Calculated properties

Compound & System & Method & Remark & r(O-Al) [angstrom] & Interatomic distance of the O-Mo bond (substrate to adsorbate) [angstrom] \\
\hline
clean (0001) face of Al$_2$O$_3$ in the alpha phase & surface O atom (bonded to Al, and to Mo of the adsorbate; 0.9 Å above the adsorbate-free surface's top heavy atom) beside intact adsorbed MoOCl4, coverage 0.73 × 10¹⁴ cm⁻² & r²SCAN+rVV10 & partly dissociated, with a bond stretched by over 18%; a bond of the surface opens & 1.90 & 1.79 \\